First-principles data

r2SCAN with spin–orbit coupling run on orthorhombic In4NiCa (No. 63) (remark: not checked against measurements) finished: (ħω_p,a)² = 35.2 eV², squared Drude plasma frequency (ħω_p)² along b = 17.2 eV², (ħω_p,c)² = 23.6 eV²
r2SCAN with spin–orbit coupling run on LuCu2 (Imma) (remark: not checked against measurements) finished: (ħω_p,a)² = 37.1 eV², squared Drude plasma frequency (ħω_p)² along b = 19.4 eV², (ħω_p,c)² = 16.6 eV²